Simulation summary

Compound, Space group, Functional, net magnetization [Bohr magnetons per atom]
K2NaAlBi2, Ibam, r2SCAN+rVV10, 0.0
LiNiAlGe, F-43m, r2SCAN, 0.0